Calculated properties

Li2BaSi in R-3m was studied in r²SCANh, where its formation energy per atom equals -0.3 eV atom⁻¹.

Be4MnN4F in I-4, No. 82 (transition: Curie) was studied in r²SCAN linear response, where its θCW (linear response) equals 79 K, its magnon band width W_mag (linear-response method) equals 46 meV and its linear-response spin-wave stiffness constant equals 72 meV Å².

Within PBE, Tl3CoCl5 in I4/mcm is found to have a calculated minimum vertical gap between the valence and conduction bands of 1.08 eV.

Within r²SCAN+U, at 300 K with vibrations, Ac2FeAlO6 in Fm-3m, No. 225 is found to have a vibrationally corrected r²SCAN+U equilibrium volume at 300 K of 12.24 Å³ per atom.

LaPI in P21/c, No. 14 was studied in HSE06, where its calculated minimum vertical gap between the valence and conduction bands equals 1.92 eV.

CsPb2ScO6 in P-31m, No. 162 was studied in r²SCAN+rVV10, where its formation energy per atom equals -1.8 eV atom⁻¹.

Na10Ba2O7 in Cm, No. 8 was studied in PBEsol, where its density equals 3.28 g cm⁻³.

Ti2ReIr in Fm-3m, No. 225 was studied in r2SCAN, where its net spin moment equals 0.0 μB/atom.

Lu2CI in P63/mmc, No. 194 was studied in r2SCAN, where its bulk elastic modulus equals 79 GPa.

Within r2SCAN, α-Hg2MoO4 in C2/c, No. 15 is found to have a net spin moment of 0.0 μB/atom.

Fe2NiIrPt in Cm, No. 8 was studied in r2SCAN, where its net spin moment equals 1.6 μB/atom.

NaBO2 in P21, No. 4 was studied in r²SCAN+rVV10, where its bulk elastic modulus equals 69 GPa.

hexagonal BaTiSe3 was studied in r²SCAN+rVV10, where its formation energy per atom equals -1.8 eV atom⁻¹.

Cs2PbHgF6 in Fm-3m was studied in an optimally tuned hybrid (PBE-based), where its tuned SR EXX fraction equals 36.9 % and its mean-square spread of the Wannier orbital chosen for optimal tuning equals 0.94 Å².

Tl2Cu2HfTe4 in Ibam, No. 72 was studied in r²SCAN+rVV10, where its net spin moment equals 0.0 μB/atom.

HfGeO4 in Cmcm was studied in PBE, where its calculated band-gap energy equals 2.8 eV.

Within r²SCAN+rVV10, MnNb2TeS3 in Pc, No. 7 is found to have a calculated band-gap energy of 0.5 eV.

Within r2SCAN, Na2IrTl in Fm-3m, No. 225 is found to have a formation energy per atom of 0.4 eV atom⁻¹.

SrCaPb in Pnma, No. 62 was studied in r2SCAN, where its density equals 5.20 g cm⁻³, its energy relative to competing phases equals -34 meV per atom and its cohesive energy equals 3.00 eV atom⁻¹.

Within r²SCAN+rVV10, Ca3AsBr3 in Pm-3m, No. 221 is found to have a volume per atom of 29 Å³ per atom.

CrGe2O6 in Amm2, No. 38 was studied in r²SCAN+U, where its volume per atom equals 9 Å³ per atom.

NaMgSb in P4/nmm was studied in PBE, where its density equals 3.35 g cm⁻³, its energy relative to competing phases equals -112 meV per atom and its cohesive energy equals 2.28 eV atom⁻¹.

Within r2SCAN, B2 CoGa in Pm-3m is found to have a density of 9.17 g cm⁻³, an energy relative to competing phases of -13 meV per atom, a cohesive energy of 3.97 eV atom⁻¹ and a density of states at the Fermi energy of 0.31 per eV per atom.

Within PBE, CrVO4 in I41md, No. 109 is found to have a density of 4.67 g cm⁻³, an energy relative to competing phases of 57 meV per atom, a cohesive energy of 5.81 eV atom⁻¹ and a density of states at the Fermi energy of 0.20 per eV per atom.

Within r²SCAN+D4, Hg3O2Cl in P-1, No. 2 is found to have a net spin moment of 0.0 μB/atom.

NiRhZnGa in I-4m2, No. 119 was studied in r2SCAN, where its net spin moment equals 0.0 μB/atom.

Within r²SCAN+U, Rb2MnBr4 in I4/mmm is found to have a density of 3.70 g cm⁻³ and an energy relative to competing phases of 7 meV per atom.

Within r2SCAN, Ce4Ni15Al5 in P2/m, No. 10 is found to have a calculated band-gap energy of 0.0 eV.

Within HSE06, LiFeF3 in Cc, No. 9 is found to have a band gap narrowing due to parallel spin alignment (HSE06) of 0.26 eV and a FM-state bandgap (HSE06) of 3.89 eV.

MnPCl8 in I-4, No. 82 was studied in PBE, where its density equals 0.91 g cm⁻³, its energy relative to competing phases equals 10 meV per atom and its cohesive energy equals 2.68 eV atom⁻¹.

Within r²SCAN+rVV10, AgWF7 in R3, No. 146 is found to have a formation energy per atom of -2.5 eV atom⁻¹.

Within r²SCAN+rVV10, SrSn3Te4 in P4/mmm is found to have a volume per atom of 33 Å³ per atom.